DFT results

Formula	Symmetry	Functional	Calculated widest gap near the Fermi level [eV]	Calculated gap between filled and empty levels [eV]
AlNbO4	C2/c	r2SCAN+D3(BJ)	3.137	3.137